Compound & Case & Functional & Remark & Result \\
\hline
the aqueous oxidation of the Si-H bond of SiH3-H by H2O2 with HCl & 3 further explicit waters, etchant at 1 mol/L, its parts already together, one-step oxidation & DLPNO-CCSD(T)/CBS//B3LYP-D4 plus ωB97M-V/SMD solvation & this method missed its lab check; the change with temperature is unreliable; another saddle is lower in this method & log10 of the Eyring rate per bond in s⁻¹ (80 °C, 1 mol/L of preassociated etchant) -9.9 \\
aqueous cleavage of the Si-H bond of Si(OSiH3)3-H (a cluster model of silicon's native oxide) by water (helped by ethylenediamine) & 3 extra explicit H2O, [etchant] = 1 M, associative pathway & ωB97M-V/C-PCM//B3LYP-D4 & this method missed its lab check; the change with temperature is unreliable & log10 of the Eyring rate per bond in s⁻¹ (80 °C, 1 mol/L of etchant) 2.4 \\
the aqueous cleavage of the Al-N bond of Al(OH)2(H2O)-NH2 (a cluster model of AlN) by H3PO4 & 3 further explicit waters, etchant at 1 mol/L, a path on which the metal first binds the new group & ωB97M-V/C-PCM//B3LYP-D4 & this method missed its lab check; the change with temperature is unreliable; the metal has fewer neighbors than in many solids, so may react far more easily than its film; the metal may hold too few waters; ωB97M-V's barriers on metals are below measured ones & log10 of the Eyring rate per bond in s⁻¹ (80 °C, 1 mol/L of etchant) 8.6; log10 of the Eyring rate per bond in s⁻¹ (160 °C, 1 mol/L of etchant) 7.9 \\
B(OH)2-OSi(OH)3 + HF reaction in water (B–O cleavage, borosilicate glass cluster model) & associative path, 1 extra explicit water, 1 M etchant & r2SCAN-D4/SMD//B3LYP-D4 & this method missed its lab check; the change with temperature is unreliable & log10 of the Eyring rate per bond in s⁻¹ (80 °C, 1 mol/L of etchant) 2.5 \\
HF-induced splitting of SiF3-OSi(OH)3 (SiO2 model cluster) at its Si–O bond under aqueous conditions & 6 extra explicit H2O, [etchant] = 1 M, associative pathway & LC-ωPBE-D3(BJ)/SMD//B3LYP-D4 & this method missed its lab check; the change with temperature is unreliable & log10 of the Eyring rate per bond in s⁻¹ (80 °C, 1 mol/L of etchant) 6.6 \\
aqueous-phase oxidation of SiH2F-GeH3 (a cluster representing SiGe) at the Si-Ge bond by the HO2⁻ ion & 3 additional explicit water molecules, 1 M etchant, stepwise oxidation & DLPNO-CCSD(T)/CBS//B3LYP-D4 plus ωB97M-V/SMD solvation & this method missed its lab check; the change with temperature is unreliable; ωB97M-V's barriers for Ge and SiGe are far above those from measured etch rates & log10 of the Eyring rate per bond in s⁻¹ (80 °C, 1 mol/L of etchant) 9.3 \\
Si-H bond oxidation by ClO⁻ in water, with the Si(OSiH3)2(SiH3)-H cluster representing silicon's native oxide & 3 additional explicit water molecules, 1 M etchant, stepwise oxidation & LC-ωPBE-D3(BJ)/SMD//B3LYP-D4 & this method missed its lab check; the change with temperature is unreliable; only the oxidant's O transfer was searched, and its Cl transfer may be much faster & log10 of the Eyring rate per bond in s⁻¹ (80 °C, 1 mol/L of etchant) -1.8 \\
the aqueous oxidation of the Si-H bond of SiH(SiH3)F-H (a cluster model of silicon) by HO2⁻ & 3 further explicit waters, etchant at 1 mol/L, multistep oxidation & r2SCAN-D4/SMD//B3LYP-D4 & this method missed its lab check; the change with temperature is unreliable & log10 of the Eyring rate per bond in s⁻¹ (80 °C, 1 mol/L of etchant) 8.9 \\
the aqueous cleavage of the Si-N bond of Si(NHSiH3)2(NH2)-NH2 (a cluster model of silicon nitride) by HF with H3O⁺ & 3 further explicit waters, etchant at 1 mol/L, its parts already together, associative path & r2SCAN-D4/SMD//B3LYP-D4 & this method missed its lab check; the change with temperature is unreliable; rough, as its top isn't a saddle; ωB97M-V's Si-N barriers are far below those from measured etch rates & log10 of the Eyring rate per bond in s⁻¹ (80 °C, 1 mol/L of preassociated etchant) 7.5 \\
Si(OH)-Si + NH2O⁻ reaction in water (Si–Si cleavage, (111)-like corner of the H-capped Si10 cage) & 3 extra explicit H2O, [etchant] = 1 M, associative pathway & r2SCAN-D4/SMD//B3LYP-D4 & this method missed its lab check; the change with temperature is unreliable & log10 of the Eyring rate per bond in s⁻¹ (80 °C, 1 mol/L of etchant) 5.6 \\
aqueous oxidation of the Ge-Ge bond of Ge(OH)2-Ge on an edge of a ten-atom cage cut from germanium and capped with H, as on a (100) face (a cluster model of germanium) by HO2⁻ & 3 additional explicit water molecules, 1 M etchant, stepwise oxidation & ωB97M-V/C-PCM//B3LYP-D4 & this method missed its lab check; the change with temperature is unreliable; ωB97M-V's barriers for Ge and SiGe are far above those from measured etch rates & log10 of the Eyring rate per bond in s⁻¹ (80 °C, 1 mol/L of etchant) 2.9 \\
Al silicate Al-O scission by HF with H3O⁺ (aqueous, cluster model Al(OH)2(H2O)-OSi(OH)3) & pathway with the new ligand coordinating to the metal first, 3 additional explicit waters, preformed etchant complex at 1 mol/L & ωB97M-V/C-PCM//B3LYP-D4 & this method missed its lab check; the change with temperature is unreliable; the metal has fewer neighbors than in many solids, so may react far more easily than its film; the metal may hold too few waters; ωB97M-V's barriers on metals are below measured ones; forms with a further bridge, which can be much lower, were left out & log10 of the Eyring rate per bond in s⁻¹ (80 °C, 1 mol/L of preassociated etchant) 0.4 \\